| crystal | space group | system | method | remark | result |
|---|---|---|---|---|---|
| cubic Y$_2$O$_3$ | Ia$\bar{3}$ | tantalum-on-yttrium substitution, on the 24d site with 6 O neighbours at a mean 2.28 Å | DD-RSH-CAM | spin-orbit coupling matters here, and is left out; less sure for a partly filled d or f shell; a charge may not be stable; the carriers may be the host's own; the host's gap may be too wide | charge-state transition level (−1/−2) referenced to the VBM 6.84 eV; charge-state transition level (−1/−2) under the CBM 0.24 eV |
| Ge(SiH$_3$)$_2$F–SiH$_3$ + H2O (aqueous Ge–Si cleavage, SiGe cluster model) | - | 3 further explicit waters, in pure water, associative path | ωB97M-V/SMD//B3LYP-D4 | this method missed its lab check; ωB97M-V's barriers for Ge and SiGe are far above those from measured etch rates | effective activation Gibbs energy at 25 °C (maximum rise above the lowest preceding minimum, reactants included) 166.2 kJ/mol; log10 of the pseudo-first-order Eyring rate constant per bond in s⁻¹ at 25 °C in pure water -16.3 |
| Si on a Ru site at the Σ7 (321)[$\bar{1}$11] symmetric tilt grain boundary of CsCl-structured RuAl | - | substituting for Ru 2.2 Å from the boundary plane, one solute atom per 1.00 nm² | DFT (r2SCAN) | not checked against measurements | solute binding energy relative to a substitutional site in bulk RuAl, negative if bound -0.71 eV |
| 7-layer WS$_2$ slab with the stacking sequence AbA-BcB-CaC-AbA-BcB-CaC-AbA | - | sites lettered from the bottom, anions in capitals | HSE06 on r2SCAN+rVV10 geometries | not checked against measurements | calculated VBM–CBM gap 1.51 eV |